DFT results

According to r2SCAN, GeSiS₂Se₂ (C2) has an energy of formation of -0.50 eV/atom. According to r2SCAN, Al₄CdP₄Te (R3m) has an energy of formation of -0.61 eV/atom. According to OFR2, Ni₂TaMg (P4/mmm) has an energy of formation of -0.18 eV/atom. According to HSE06, MoWZr₂ (P4mm) (remark: doubtful: it includes the strain energy of another functional's geometry) has an energy of formation of 0.09 eV/atom. At the PBEsol level, AlCuHf₂ (Amm2) shows an energy of formation of -0.24 eV/atom. According to PET-OMAD-S (machine-learned potential), Sc₂Y₂As₃S (Cmmm) has an energy of formation of -1.63 eV/atom. At the rMS-RPBEl level, ZnAgCuSiSTe₃ (P1) shows an energy of formation of -0.18 eV/atom. At the PBEsol level, In3GaN3Sb (Cm) shows an energy of formation of 0.15 eV/atom. According to OFR2, Ga₃BN₂As₂ (Cm) has an energy of formation of -0.24 eV/atom. At the r2SCAN level, Co₂VTiAs₂ (P4̄m2) shows an energy of formation of -0.62 eV/atom. According to LDA, ScCsTe₂ (R3̄m) (remark: doubtful: it includes the strain energy of another functional's geometry) has an energy of formation of -1.25 eV/atom. At the PBEsol level, HgK₄Sb₂ (R3̄m) shows an energy of formation of -0.43 eV/atom. At the LAK level, InLa (Imma) (remark: doubtful: it includes the strain energy of another functional's geometry) shows an energy of formation of -0.62 eV/atom. According to r2SCAN+rVV10, GaAl₂InO₆ (Cm) has an energy of formation of -2.63 eV/atom. At the r2SCAN level, Sb₂Se₅ (C2/c) shows an energy of formation of -0.02 eV/atom. According to r2SCAN, WIrO4 (Cmmm) has an energy of formation of -1.53 eV/atom. At the optB88-vdW level, Hf₄N₄At₃Br (Fmm2) (remark: doubtful: it includes the strain energy of another functional's geometry) shows an energy of formation of -1.75 eV/atom. According to r2SCAN, W₂HfS₆ (P3̄1m) (remark: doubtful: it includes the strain energy of another functional's geometry) has an energy of formation of -0.94 eV/atom. At the vdW-DF2 level, BaInGa3 (I-4m2) shows an energy of formation of -0.42 eV/atom. As measured, InTe (I4/mcm) has a formation enthalpy of -17.2 kcal/mol (298 K). At the RPA@r2SCAN level, tetragonal InTe shows an energy of formation of -0.38 eV/atom. According to HSE06, AlIn₃Sb₃As (Pmm2) has an energy of formation of -0.26 eV/atom. At the PET-OMAD-S (machine-learned potential) level, Zn₃MgS₄ (P4̄m2) shows an energy of formation of -0.97 eV/atom. According to HSE06, LuAuOS (Cmme) has an energy of formation of -1.97 eV/atom. According to rSCAN, SnCd₂O₄ (C2/m) (remark: doubtful: it includes the strain energy of another functional's geometry) has an energy of formation of -1.50 eV/atom.